compound	method	result
VSi2 contact to Si (110)	r²SCAN	interface energy 1.62 J/m²
In0.3125Al0.3125Ga0.375As0.3125Sb0.6875/In0.875Al0.125As on InAs(001)	HSE06 + spin-orbit coupling	electron barrier from the first layer into the second -0.631 eV; hole barrier from the first layer into the second 0.400 eV; calculated first layer's gap 0.718 eV; calculated second layer's gap 0.487 eV
Fm-3m Al (110)/C2/c CaGa4O7 (110) interface	r2SCAN+rVV10	shortest distance across 1.79 Å; interface dipole 0.582 eV
R-3m KBiS2 (10-14)/P3221 SiO2 (10-10) interface	r2SCAN+rVV10	shortest distance across 2.12 Å; interface dipole -2.33 eV